First-principles data

[PET-OMAD-S (machine-learned potential)] BaAl2ZrO6 (P4/mmm), external pressure of 10 GPa: volume = 10 Å³/atom